Computed values

formula & case & theory & remark & Bader charge QB (reacting N, TS) [e] & Bader charge QB (reacting Si, TS) [e] & Bader charge QB (reacting Cl, TS) [e] & Bader charge QB (reacting H, TS) [e] \\
\hline
bare β-Si3N4(10-10) slab & etch step HCl(g) → Cl (on 1 Si) + H (on 1 N) (HCl splitting its H-Cl bond, starting over Si and N), periodic slab with a lateral area of 1.32 nm² & r2SCAN+rVV10 & charges from the smooth valence density & -2.30 & 2.99 & -0.38 & 0.39 \\